Computed values

In3PAsSb [C222_1, no. 20]
functional: hybrid DFT (HSE06)
theoretical lowest direct band-gap energy E_dir: 0.534 eV
hole effective mass (harmonic mean over directions): 0.088 m₀

Au2HgSiSSe3 [Cm], on the lattice of Ag2HgSiSSe3
functional: DD-RSH-CAM
theoretical lowest direct band-gap energy E_dir: 1.462 eV